First-principles data

At the r2SCAN on HSE06 geometries level, Co_i in wurtzite GaN (space group P63mc) (charge +2, spin 3/2, about C3v symmetry, nucleus: Ga with 4 N at 1.84 to 2.09 Å and 1 Co at 2.33 Å, 2.33 Å from the atom with the most spin, mean of 3 alike) shows a ⁶⁹Ga quadrupolar coupling constant CQ of -51.0 MHz and a net unpaired spin inside the atomic Voronoi polyhedron of -0.005 electrons.